crystal & symmetry & method & energy of formation [eV/atom] \\
\hline
orthorhombic InSc$_{4}$Se$_{6}$ & #63 & r2SCAN+rVV10 & -1.69 \\
cubic Hf$_{3}$SiO$_{8}$ & #215 & r2SCAN meta-GGA & -3.56 \\
hexagonal YHSe & #187 & r2SCAN meta-GGA & -1.66 \\
hexagonal Ti$_{2}$Hf$_{3}$Ge$_{3}$ & #193 & DFT (PBEsol) & -0.82 \\